DFT results

formula  case  theory  remark  result
interstitial hydrogen in amorphous indium tin oxide (In:Sn = 5:1)  number of atoms: 155, sample index: 6, Fermi level: CBM, reference: ½H2  DFT (r2SCAN)  a learned potential made the glass; not checked against measurements; the trap may ionise in a larger cell; includes a lasting rearrangement of the glass  formation energy at the most stable site (charge -1, as a hydroxyl beside two trapped electrons) 1.00 eV
interstitial H in amorphous In-Ge oxide (In:Ge = 5:1)  155-atom sample no. 6, Fermi level at the conduction band minimum, against ½H2  HSE06 (relaxed in HSE06)  a learned potential made the glass; not checked against measurements  formation energy at the most stable site (charge +1) -1.39 eV; formation energy at the most stable site (charge -1, counting only the hydride at -1) 1.07 eV
interstitial H in amorphous In-Ga-Zn oxide (In:Ga:Zn = 1:2:1)  171-atom sample no. 6, Fermi level at the conduction band minimum, against ½H2  DD-PBE0  a learned potential made the glass; not checked against measurements  formation energy at the most stable site (charge +1) -0.40 eV; formation energy at the most stable site (charge -1, counting only the hydride at -1) 0.24 eV
interstitial hydrogen in amorphous indium tungsten oxide (In:W = 5:1)  number of atoms: 165, sample index: 1, Fermi level: CBM, reference: ½H2  hybrid DFT (HSE06)  a learned potential made the glass; not checked against measurements  formation energy at the most stable site (charge +1) -0.99 eV; formation energy at the most stable site (charge -1, counting only the hydride at -1) 0.39 eV
interstitial H in amorphous In-W oxide (In:W = 14:1)  156-atom sample no. 4, Fermi level at the conduction band minimum, against ½H2  DFT (r2SCAN)  a learned potential made the glass; not checked against measurements  formation energy at the most stable site (charge +1) -1.62 eV; formation energy at the most stable site (charge -1, counting only the hydride at -1) 0.95 eV
interstitial hydrogen in amorphous tin zinc oxide (Sn:Zn = 1:1)  number of atoms: 155, sample index: 5, Fermi level: CBM, reference: ½H2  DFT (r2SCAN)  a learned potential made the glass; not checked against measurements  formation energy at the most stable site (charge +1) -1.30 eV; formation energy at the most stable site (charge -1, counting only the hydride at -1) 0.91 eV; formation energy at the most stable site (charge -1, as a hydroxyl beside two trapped electrons) 0.31 eV